Simulation summary

| formula | system | theory | E_vac − EF [eV] |
|---|---|---|---|
| Ta4WMo | (110) film, about 9 Å thick, with Fe for the outermost W | rev-vdW-DF2 | 4.71 |